Calculated properties

Si₂GeC [P1]; revPBE; density of states within about 0.4 eV of the Fermi level 0.065 states/eV per atom